Simulation summary

crystal, system, functional, remark, result
the aqueous cleavage of the Si-C bond of Si(CH2SiH3)2(OH)-CH2SiH3 (a cluster model of SiC or SiCO) by HF, "3 further explicit waters, etchant at 1 mol/L, an alternative to the lowest path found, associative path", LC-ωPBE-D3(BJ)/SMD//B3LYP-D4, this method missed its lab check, maximum Gibbs energy rise from the reactants or any minimum to a later transition state at 25 °C 175.7 kJ mol⁻¹
the gas-phase silylation HfCl4 + Si2H6 → Hf(SiH3)Cl3 + SiH3Cl, -, transition-state theory with Eckart tunneling on PW6B95-D3(BJ)//ωB97X-D3(BJ), not checked against measurements, log10 of the bimolecular rate constant in cm³/(molecule·s) at 100 °C (high-pressure limit) -33.8; log10 of the bimolecular rate constant in cm³/(molecule·s) at 200 °C (high-pressure limit) -29.7; log10 of the bimolecular rate constant in cm³/(molecule·s) at 300 °C (high-pressure limit) -27.0; log10 of the bimolecular rate constant in cm³/(molecule·s) at 400 °C (high-pressure limit) -25.0